DFT results

Calculations on germanium-doped AlSb (F-43m) with a dopant concentration of 2.7×10²⁰ atoms/cm³ (1.56% of the antimony replaced) (periodic array of neutral dopants, at the undoped r2SCAN+rVV10 lattice, no spin-orbit coupling) with TASK on r2SCAN geometries (remark: not checked against measurements) yield a host-core-aligned shift of the valence band maximum (VBM) with doping of 0.052 eV, a remaining spectral weight at the top of the valence band of 97 %, an atom-projected weight of Ge at the valence band edge E_V of 2.7 %, a ΔE_C on doping (host-core aligned) of 0.024 eV, a CBM spectral weight of 100 % and a Ge-projected weight of the conduction-band edge of 0.3 %.
Calculations on Cl on C's site at the Si core of the Frank partial of vacancy type in carborundum (SiC) in P6_3mc, hexagonal (4H polytype, Burgers vector 1/4[0001], line along ⟨11-20⟩, fault plane (0001), lowest core structure found, one defect per 12.3 Å of line) with HSE06 on r2SCAN geometries (remark: the same calculation in r2SCAN missed its lab check in Si; an electronic state is unsure) yield a binding energy to the dislocation (positive = attractive) at a Fermi level 0.59 eV above the VBM of 1.72 eV and a binding energy to the dislocation (positive = attractive) at a Fermi level 2.27 eV above the VBM of 3.73 eV.
With DD-RSH-CAM + a hydrogenic model with r2SCAN's band mass, we obtain for the Au_{i} defect in tetragonal tin(II) oxide (remark: an unsure finite-size correction; a lower state may be missing; spin-orbit coupling matters here, and is left out; less sure for a partly filled d or f shell; the host's gap may be too wide; this method missed its lab check) a (1+/0) defect level above the top of the valence band of 0.55 eV.
Calculations on the H_{i}–Sc_{Hf} complex in monoclinic hafnium(IV) oxide in P2_1/c, monoclinic (in its lowest form at each charge) with HSEsol (remark: the supercell may bias an open shell's anisotropy; not checked against measurements) yield a linear strain dependence of the formation energy under in-plane biaxial tension on (001), defect charge +1, Fermi level pinned at the valence band edge of -58 meV/% and a linear coefficient of E_f(ε) for uniaxial stress in the [100] direction, ε > 0 in tension, charge state +1, ε_F at the VBM of -9 meV/%.
Calculations on an ordered alloy with Mg on 1 of 8 In sites in indium monophosphide (InP) in F-43m, cubic (neutral In7MgP8 cell of symmetry F-43m, in shear on (111) along [11-2], other stresses relaxed) with r2SCAN yield a normal strain ε_n across the shear plane at γ = 38.5% of -2.3 %, a normal strain ε_n across the shear plane at γ = 40.2% of -2.4 % and a normal strain ε_n across the shear plane at γ = 42% of -2.5 %.
With r2SCAN+rVV10, we obtain for an I atom (bonded to 4 Ta of the surface; one of 2 alike) of reacted SiH2I2 (split into SiH (on Ta), H (on Ta) and 2 × I (on Ta)) on adsorbate-free Ta (110) facet (coverage 0.81 per nm²) (remark: other products may be lower) a d_min(I_ads–Ta_surf) of 2.85 Å, a longest adsorbate–surface I–Ta bond of 3.44 Å and a height above the topmost non-hydrogen atom of the adsorbate-free surface of 2.3 Å.
Calculations on initially bare Mo(100), after adsorbing 1.3 H per nm² (0.79 nm² cell) with r2SCAN+rVV10 (remark: from a provisional projection; r2SCAN+rVV10's magnetism here may be an artefact) yield an initial-state average ICOHP of the back bonds to Mo left unbroken, for surface Mo that gains 1 added H neighbours of -2.18 eV and a back-bond strength as mean ICOHP after modification, intact Mo–Mo bonds of surface Mo bonded to 1 added H of -1.92 eV.
With r2SCAN ΔSCF on r2SCAN+rVV10 geometries, we obtain for a surface Co atom (bonded to 9 Co, and to S of the adsorbate; 0.1 Å above the adsorbate-free surface's top heavy atom) beside intact adsorbed thiophene on adsorbate-free Co (0001) facet (coverage 1.19 per nm²) (remark: its lab check passed, but had no case like this; its calibration, in a metal, may not carry over; at best metastable, as a reacted form is lower; about the mean of a spin-split line) a BE(Co 2p3/2) relative to the Fermi edge with single-line experimental calibration of 778.30 eV.
With HSE06//r2SCAN+rVV10, we obtain for the clean rutile GeO2(110) surface after O → 2 F exchange at 8.4 O sites per nm² (1.07 nm² cell) (remark: sensitive to the slab's thickness) an E_HOMO of the slab's top half (vs. vacuum level) of -10.78 eV and a conduction band minimum of the slab's upper half relative to vacuum of -6.05 eV.
With PBE0-D3(BJ)//ωB97X-D3(BJ), we obtain for the gas-phase dissociative ionization e⁻ + Fe(CO)3(py) → Fe(CO)2(py) + CO⁺ + 2 e⁻ (py: pyridine) (remark: not checked against measurements) a thermochemical onset at 0 K of 15.48 eV.
Calculations on an O atom (bonded to 2 Ga and 2 Zn; 3.92 Å from the defect) at interstitial H (charge -1; as a hydroxyl; nearest metals Zn at 2.4 Å, Zn at 2.4 Å, Zn at 2.6 Å, Zn at 2.7 Å and Zn at 3.2 Å) in amorphous ternary oxide containing gallium and zinc in a mole ratio of 1 to 1 with r2SCAN (remark: not checked against measurements; a learned potential made the glass; metals trap two of the electrons; includes a lasting rearrangement of the glass; without the cell's charged background, about 0.2 eV higher per unit of positive charge; with the core hole its sign may differ) yield an O 1s binding energy shift in the initial-state approximation, relative to the O mean in the pristine film of 0.94 eV and an O 1s binding energy shift without final-state effects, relative to the same atom in the absence of the defect of 0.42 eV.
Calculations on an individual Ta adatom at the Hf(0001) B-step with triangular microfacets with transition-state theory on PBEsol (remark: the same calculation in r2SCAN+rVV10 missed its lab check on barriers; the search for paths was incomplete; the adatom is metastable, as it's lower once it enters or rearranges the surface; a saddle lies slightly off the traced path) yield a jump rate per path over the step edge to the lower terrace at 25 °C of 2.7e-13 s⁻¹, a jump rate per path over the step edge to the lower terrace at 100 °C of 2.5e-08 s⁻¹, a jump rate per path over the step edge to the lower terrace at 250 °C of 0.011 s⁻¹ and a jump rate per path over the step edge to the lower terrace at 400 °C of 15 s⁻¹.